Computed values

## Mg6S5Se (P3m1), -2% biaxial strain in the (10-10) plane
PBE0@PBE results
calculated E$_{g}$^dir: 4.467 eV

## Hf$_{2}$SnSrO$_{6}$ (Pmm2)
PBE0@PBE results
calculated E$_{g}$^dir: 4.843 eV

## ZnMg$_{2}$O$_{3}$ (C2/m), -3% biaxial strain in the (010) plane, other dimensions held
HSE06@PBE results
calculated E$_{g}$^dir: 5.490 eV

## ordered In$_{0.5}$Al$_{0.5}$N (P3m1), on the lattice of GaAlN2
PBEsol results
calculated E$_{g}$^dir: 0.871 eV
measured: In0.5Al0.5N (alloy, wurtzite, P63mc): optical gap 2.56 eV (film, sputtered on sapphire, degenerate n-type 10^20-10^21 cm-3, Burstein-Moss shifted)

## Al2Se2ClBr (Pmm2), -1.2% biaxial strain in the (001) plane
PBE0 results
calculated E$_{g}$^dir: 2.925 eV

## H3OBr, sheet
HSE06 results
calculated E$_{g}$^dir: 6.481 eV

## Pb2ZrTiO6 (I4mm)
LAK results
calculated E$_{g}$^dir: 3.393 eV

## MgSr$_{2}$B$_{2}$Se$_{6}$ (C2/m)
HSE06+D3(BJ) results
calculated E$_{g}$^dir: 1.986 eV